r2SCAN+rVV10 predicts that a neutral vacancy on the Cd sublattice (V_Cd) in ordered Hg0.2Cd0.8Te in I-4 (in the cadmium-rich limit) has a defect formation energy of 2.57 eV.

r2SCAN gives Mg2Te3O8 in C2/c a density of 4.89 g/cm³, an energy above competing phases of -27 meV/atom and a cohesive energy of 4.28 eV/atom.

the study of a defect (r2SCAN+rVV10, against HSE06's band edges) gives S in an interstitial position (S_i) in Pb2Se5 in P1 a defect's formation energy in mid-gap, under the growth that favours it of 0.52 eV and an interstitial's formation energy in mid-gap, from its element of 0.52 eV.

r2SCAN gives Li2CdGeO4 in Pmn21 a density of 4.68 g/cm³, an energy above competing phases of -18 meV/atom and a cohesive energy of 4.35 eV/atom.